First-principles data

* MgAgZn2 in I-4m2: DFT-LDA density of states within about 0.2 eV of the Fermi level 0.233 states/eV per atom, mean Fermi velocity 10.77 10⁵ m/s